{"compound": "rhombohedral W2Nb3C5", "space_group": "R-3m, no. 166", "method": "PET-OMAD-S (machine-learned potential)", "elastic constant C44 [GPa]": 171.3, "Poisson's ratio (Hill average)": 0.309, "longitudinal speed of sound in a polycrystal [km/s]": 6.616, "transverse speed of sound in a polycrystal [km/s]": 3.475, "elastic Debye temperature [K]": 524.8}
{"compound": "LaLuRu2O6", "space_group": "R3", "method": "SevenNet-0 (machine-learned potential)", "remark": "doubtful: it relaxed to a cell whose proportions differ from the given one's by over 8%", "elastic constant C44 [GPa]": 37.60, "Poisson's ratio (Hill average)": 0.355, "longitudinal speed of sound in a polycrystal [km/s]": 4.594, "transverse speed of sound in a polycrystal [km/s]": 2.179, "elastic Debye temperature [K]": 310.8}
{"compound": "beta-oxygen", "method": "rev-vdW-DF2", "elastic constant C44 [GPa]": 1.34, "largest spin moment on one atom [μB]": 0.812, "Poisson's ratio (Hill average)": 0.331}
{"compound": "rhombohedral Pd3Ni3Ag2AuSn6", "space_group": "R3, no. 146", "method": "PET-OMat-S (machine-learned potential)", "elastic constant C44 [GPa]": 32.22, "Poisson's ratio (Hill average)": 0.351, "longitudinal speed of sound in a polycrystal [km/s]": 3.965, "transverse speed of sound in a polycrystal [km/s]": 1.901, "elastic Debye temperature [K]": 240.0}
{"compound": "CaMn3SiGe3O12", "space_group": "R-3", "method": "GGA-PBEsol", "remark": "not the ground state", "elastic constant C44 [GPa]": 112.0, "largest spin moment on one atom [μB]": 4.226, "Poisson's ratio (Hill average)": 0.261, "longitudinal speed of sound in a polycrystal [km/s]": 8.065, "transverse speed of sound in a polycrystal [km/s]": 4.585, "elastic Debye temperature [K]": 713.0}
{"compound": "tetragonal Li2BrI", "space_group": "P4/mmm, no. 123", "method": "PET-OMat-S (machine-learned potential)", "elastic constant C44 [GPa]": 16.21, "Poisson's ratio (Hill average)": 0.232, "longitudinal speed of sound in a polycrystal [km/s]": 3.254, "transverse speed of sound in a polycrystal [km/s]": 1.921, "elastic Debye temperature [K]": 218.9}
{"compound": "Ag7Ni2", "space_group": "I4/mmm", "method": "PET-OMat-S (machine-learned potential)", "elastic constant C44 [GPa]": 50.64, "Poisson's ratio (Hill average)": 0.376, "longitudinal speed of sound in a polycrystal [km/s]": 3.739, "transverse speed of sound in a polycrystal [km/s]": 1.666, "elastic Debye temperature [K]": 221.6}
{"compound": "cubic lanthanum polonide (LaPo)", "space_group": "Fm-3m, no. 225", "method": "optB88-vdW", "elastic constant C44 [GPa]": 5.53, "Poisson's ratio (Hill average)": 0.340}
{"compound": "tetragonal Mn2CoZnC", "space_group": "P4/mmm, no. 123", "method": "PET-OMat-S (machine-learned potential)", "elastic constant C44 [GPa]": 70.47, "Poisson's ratio (Hill average)": 0.267, "longitudinal speed of sound in a polycrystal [km/s]": 5.773, "transverse speed of sound in a polycrystal [km/s]": 3.254, "elastic Debye temperature [K]": 484.4}
{"compound": "rhombohedral ScAl3N4", "space_group": "R3m, no. 160", "method": "PET-OMat-S (machine-learned potential)", "elastic constant C44 [GPa]": 57.91, "Poisson's ratio (Hill average)": 0.282}
{"compound": "NaSrLaBr6", "space_group": "P3", "method": "PET-MAD-S 1.6 (machine-learned potential)", "elastic constant C44 [GPa]": 21.69, "Poisson's ratio (Hill average)": 0.297, "longitudinal speed of sound in a polycrystal [km/s]": 3.488, "transverse speed of sound in a polycrystal [km/s]": 1.876, "elastic Debye temperature [K]": 202.3}
{"compound": "tetragonal MgTaNi2", "space_group": "P4/mmm, no. 123", "method": "SevenNet-l3i5 (machine-learned potential)", "elastic constant C44 [GPa]": 35.36, "Poisson's ratio (Hill average)": 0.347, "longitudinal speed of sound in a polycrystal [km/s]": 4.058, "transverse speed of sound in a polycrystal [km/s]": 1.962, "elastic Debye temperature [K]": 266.7}
{"compound": "trigonal Li3AcBi2", "space_group": "P-3m1, no. 164", "method": "GGA-PBEsol", "elastic constant C44 [GPa]": 27.68, "Poisson's ratio (Hill average)": 0.217, "longitudinal speed of sound in a polycrystal [km/s]": 3.172, "transverse speed of sound in a polycrystal [km/s]": 1.907, "elastic Debye temperature [K]": 214.7}
{"compound": "tetragonal Sn4SSe2Te", "space_group": "P4/mmm, no. 123", "method": "SG4", "elastic constant C44 [GPa]": 13.34, "Poisson's ratio (Hill average)": 0.284, "longitudinal speed of sound in a polycrystal [km/s]": 3.869, "transverse speed of sound in a polycrystal [km/s]": 2.126, "elastic Debye temperature [K]": 236.3}
{"compound": "hexagonal CaAl2Bi2", "space_group": "P63/mmc, no. 194", "system": "constrained to the CaIn2Bi2 lattice", "method": "MACE-MPA-0 (machine-learned potential)", "elastic constant C44 [GPa]": 12.00, "Poisson's ratio (Hill average)": 0.238, "longitudinal speed of sound in a polycrystal [km/s]": 2.781, "transverse speed of sound in a polycrystal [km/s]": 1.630, "elastic Debye temperature [K]": 163.9}
{"compound": "Mg4Sn2STe5", "space_group": "P3m1", "method": "MACE-MPA-0 (machine-learned potential)", "elastic constant C44 [GPa]": 26.19, "Poisson's ratio (Hill average)": 0.274, "longitudinal speed of sound in a polycrystal [km/s]": 3.778, "transverse speed of sound in a polycrystal [km/s]": 2.109, "elastic Debye temperature [K]": 231.7}